1. PdSiTe4 [C2/m, #12]: r2SCAN+rVV10 palladium 4d occupation number per atom 9.1, occupied Pd 4d band center relative to the Fermi level -4.24 eV, silicon 3p occupation number per atom 2.6, tellurium 5s occupation number per atom 1.8, occupied Te 5s band center relative to the Fermi level -11.50 eV, tellurium 5p occupation number per atom 4.1
2. Co2PdPtSi2 (cobalt palladium platinum silicide) [P4mm, #99]: DFT-r2SCAN bandgap calculated with spin–orbit coupling (SOC) 0.00 eV
3. ordered LaSbTe0.5S0.5 [P4mm, #99]: r2SCAN+rVV10 La-5d N(E_F) per eV per La atom 0.030, La-4f N(E_F) per eV per La atom 0.014, Sb-5s N(E_F) per eV per Sb atom 0.035, Sb-5p N(E_F) per eV per Sb atom 0.16, Te-5s N(E_F) per eV per Te atom 0.001, Te-5p N(E_F) per eV per Te atom 0.012
4. C6H7BrClN [P-1, #2]: r2SCAN+rVV10 bromine 4p occupation number per atom 5.7, barycentre of the filled part of the Br 4p band referenced to the valence band edge E_v -0.65 eV, chlorine 3p occupation number per atom 5.1, barycentre of the filled part of the Cl 3p band referenced to the valence band edge E_v -3.04 eV
5. C14H22Cl4N2NiO10 [P-1, #2]: DFT-HSE06 calculated E_gap 4.93 eV
6. ScHf2Al9 intermetallic [P4/mmm, #123]: DFT-r2SCAN d_NN(Al–Al) 2.87 Å, distance between the nearest hafnium and aluminum atoms 2.87 Å, distance between the nearest scandium and aluminum atoms 2.87 Å
7. La4NiGa intermetallic [C2/c, #15]: DFT-r2SCAN CIELAB lightness L* 83, a* (CIELAB colour) -1, colour coordinate b* 4, CIELAB chroma C* 4
8. Cs3Mg2Br5Cl2 [I4/mmm, #139]: r2SCAN+rVV10 average Bader volume per Cs atom 37.7 Å^3, average Bader volume per Mg atom 5.9 Å^3, average Bader volume per Br atom 36.0 Å^3, average Bader volume per Cl atom 37.3 Å^3
9. Ba5Sr4Ca4 intermetallic [Cm, #8]: DFT-r2SCAN theoretical density 2.73 g/cm^3
10. Na4TlIn3O8 (sodium thallium indium oxide) [R-3m, #166]: DFT-r2SCAN atomic volume 12.6 Å3/atom
11. Sb2TeS2 [C2/m]: r2SCAN+rVV10 slope of E_g versus pressure -11.2 meV/GPa, calculated volume deformation potential of the band gap a_V 0.18 eV, calculated logarithmic volume derivative of the minimum direct bandgap 0.09 eV, bulk modulus of elasticity 16.3 GPa
12. Ni7AlSn2As2 (nickel aluminum tin arsenide) [I4/mmm, #139]: DFT-r2SCAN avg. Bader charge (Ni) -0.37 e, avg. Bader charge (Al) 2.04 e, avg. Bader charge (Sn) 0.41 e, avg. Bader charge (As) -0.12 e
13. Sc2Fe3Ir [P63/mmc]: DFT-r2SCAN Re(ε) at 633 nm -6.3, imaginary part of the dielectric function at 633 nm 20
14. Tl2BiScTe4 (thallium bismuth scandium telluride) [P2/m, #10]: DFT-HSE06 calculated E_gap 0.54 eV
15. ordered Cs0.5Rb0.5YS2 [P-6m2, #187]: r2SCAN+rVV10 average electron effective mass 0.55 m0
16. C6H4Cl2CuN2 [P21/c, #14]: r2SCAN+rVV10 net magnetization 0.07 μ_B/atom